DFT results

According to HISS, the (001) facet of orthorhombic CaCu2In intermetallic (Pmma, no. 51) (film thickness 21.5 Å) has a work function Φ of 3.53 eV. At the r²SCAN level, the neutral Ta vacancy (VTa) in delta-TaNO (calculated in a cell of 30 atoms) shows a mean outward displacement of first-shell atoms from the defect site of 0.142 Å and a largest displacement of a host atom of 0.403 Å. At the r²SCAN level, an Al substitutional on Si (AlSi) in hexagonal Ti10Ge3Si3 (P-62m, no. 189) (1-in-6 replacement) shows a unit cell dimension a of 7.513 Å, a cell parameter along the c axis of 5.170 Å, an average distance from the dopant site to its 11 nearest neighbors of 2.765 Å and a volumetric strain based on volume per atom of 0.799 %. At the PET-OMat-S (machine-learned potential) level, monoclinic Zr2NiGeSi (C2/m, no. 12) shows a modulus of rigidity (Hill average) of 82.27 GPa, a Hill-averaged Young's modulus of 207.7 GPa, a Poisson's ratio (Hill) of 0.262, a speed of sound (longitudinal, polycrystalline) of 6.097 km/s, an aggregate shear-wave velocity VS of 3.460 km/s and a Debye temperature from elastic constants of 449.7 K. According to PBE0, In4GaP5 (I-4) has a calculated width of the largest electronic gap close to EF of 2.186 eV and a calculated energy gap between occupied and unoccupied states of 2.186 eV. In the lab, Ga0.2In0.8P (alloy, F-43m) shows a band gap of 1.54 eV (single crystal, 300 K, direct, absorption). According to vdW-DF3-opt2, the (110) facet of orthorhombic TlCuHfS3 (thallium copper hafnium sulfide) (Cmcm, no. 63) (film thickness 10.6 Å) has an electron affinity (EA) of 3.95 eV. According to PBEsol, the (110) surface of YHf4Co5 (P4/mmm) (8.9 Å film) has a surface energy γ of 1.72 J/m². At the PBEsol level, the (10-10) facet of hexagonal Sc3ZnAl3Si2 (scandium zinc aluminum silicide) (P-62m, no. 189) (film thickness 17.4 Å) shows a surface energy γ of 1.48 J/m². According to r²SCAN, Nb8Ta3AlMo4 (Pm-3m) has an E_f of -0.09 eV per atom. At the LDA level, the (001) facet of orthorhombic IrCo6Ni5 intermetallic (Immm, no. 71) (film thickness 15.7 Å) shows a work function Φ of 4.56 eV. According to vdW-DF-C09, hexagonal Mg6ZnGa2 intermetallic (P-62m, no. 189) has a DOS within ~0.4 eV of EF of 0.378 states/eV per atom. At the HSE06 level, a Bi substitutional on Mg (BiMg) (11-fold site) in hexagonal Mg9Si5 (magnesium silicide) (P6_3/m, no. 176) (1-in-18 replacement) shows a ΔE_sub of 1.53 eV. At the r²SCAN level, the neutral Sc vacancy (VSc) in cubic ScCu5 intermetallic (F-43m, no. 216) (calculated in a cell of 48 atoms) shows a DOS within ~0.4 eV of EF of 0.512 states/eV per atom. According to r²SCAN, monoclinic SrCaAg intermetallic (C2/m, no. 12) has a unit cell dimension a of 13.24 Å, a cell length b of 4.386 Å, a cell parameter along the c axis of 8.995 Å, a density of 3.675 g cm⁻³, a nearest-neighbor distance averaged over all atoms of 3.143 Å and an angle β between the conventional lattice vectors a and c of 125.4 deg. According to r2SCAN+D3(BJ), monoclinic HfZr2Se2Te4 (Cm, no. 8) has an E_f of -1.20 eV per atom. According to PET-OMat-S (machine-learned potential), tetragonal V5Pt4Ni intermetallic (P4/mmm, no. 123) has an E_f of -0.47 eV per atom. According to HSE06, a Co substitutional on Zn (CoZn) (site 2 of 2) in 4H-ZnS (1-in-16 replacement) has a calculated width of the largest electronic gap close to EF of 3.200 eV, a calculated energy gap between occupied and unoccupied states of 3.200 eV, a total spin magnetic moment of the cell of 3 μ_B and a largest on-site spin moment of 2.579 μ_B. In the lab, undoped ZnS (4H, P63mc) shows a band gap of 3.85 eV. According to r²SCAN, a neutral Se-on-Mo antisite in NbMoS2Se2 (P-6m2) (24-atom cell) has a DOS within ~0.4 eV of EF of 0.523 states/eV per atom. At the HSE12s level, the (100) facet of tetragonal RbKCaH4 (rubidium potassium calcium hydride) (I4mm, no. 107) (film thickness 8.8 Å) shows an electron affinity (EA) of 0.71 eV. At the PBEsol level, monoclinic Ir2O2F3 (C2/c, no. 15) shows an average volume per atom of 11.2 A^3/atom. According to optPBE-vdW, orthorhombic Hf2ZrCN2 (Immm, no. 71) (remark: doubtful: it includes the strain energy of another functional's geometry) has an E_f of -1.66 eV per atom. At the LDA level, Hf2TiWNi2Si6 (Cm) shows a calculated band gap Eg of 0.00 eV. According to r²SCAN, Ge5Si (P21/m) has an orientationally averaged effective hole mass (harmonic average) of 0.095 m₀. According to mBEEF, tetragonal Ti2Ni intermetallic (I4/mcm, no. 140) has a DOS within ~0.4 eV of EF of 1.458 states/eV per atom.